Calculated properties

Task: estimate the DFT (PBEsol) result for Zn4CdSe4Te [Imm2] (external pressure of 1.5 GPa).
Answer: cell volume per atom 23.9 Å3/atom